When C17H14CuN3S (space group P-1) is calculated with r2SCAN+rVV10, the elastic constant (C44) is 8.3 GPa, the elastic constant (C55) is 9.8 GPa, the elastic constant (C66) is 6.6 GPa, the elastic constant (C14) is -0.4 GPa, the elastic constant (C15) is -7.9 GPa and the elastic constant (C16) is 0.1 GPa.
We ran r2SCAN shifted to the HSE06 gap on MgBeO2 (space group Pna21) and found that its onset of direct absorption at 1 per μm is 6.60 eV, its calculated onset above band gap is 0.05 eV, its onset of direct absorption at 10 per μm is 7.14 eV, its direct absorption at 589 nm is 0.00 per μm and its efficiency of an ideal solar cell 0.5 μm thick by direct absorption is 0.0 %.
When Ru2MnSi (space group P4/mmm) is calculated with r²SCAN, the plasma frequency is 3.55 eV, the rms Fermi velocity is 4.47 ×10⁵ m/s, the resistivity times mean free path is 18.5 ×10⁻¹⁶ Ω m², the lowest plasma frequency is 3.50 eV, the highest plasma frequency is 3.65 eV and the resistivity times mean free path along best axis is 15.8 ×10⁻¹⁶ Ω m².
When Y3Pt2Al9 (space group Immm) is calculated with r²SCAN, the mean Bader basin volume (Y) is 16.0 Å³, the mean Bader basin volume (Pt) is 36.8 Å³ and the mean Bader basin volume (Al) is 15.5 Å³.
When CeMn2Al10 (space group Cmcm) is calculated with r²SCAN, the electrons per atom (filled shells, Al 3p) is 2.1 and the band centre from the Fermi level (filled shells, Al 3p) is -3.89 eV.
When La2US5 (space group Pnma) is calculated with r²SCAN, the electron density of states mass is 0.62 m_e, the effective density of conduction states at 300 K is 1.2e+19 per cm³, the distance to the next conduction band of its spin is 0.08 eV, the distance to the conduction bottom of the other spin is 0.35 eV, the hole mass is 3.0 m_e and the hole density of states mass is 1.8 m_e.
When Y2SiO5 (space group Pnma) is calculated with r²SCAN, the hole mass (along b) is 1.4 m_e and the hole mass (along c) is 5.0 m_e.
We ran r²SCAN on TiCo6Al (space group P4/mmm) and found that its magnetic moment is 0.91 μB per atom.
When HoCrO4Br (space group C2/m) is calculated with r²SCAN, the hole mass (along c) is 0.31 m_e.
We ran HSE06 on CaCrO2Br (space group C2/m) and found that its calculated least direct gap is 4.00 eV.
When WFePt6 (space group C2/m) is calculated with r²SCAN, the mean Bader charge (W) is 1.45 e, the mean Bader charge (Fe) is 1.00 e and the mean Bader charge (Pt) is -0.41 e.
We ran r²SCAN on GaTiSbO6 (space group P42nm) and found that its distance to the next valence band is 0.37 eV.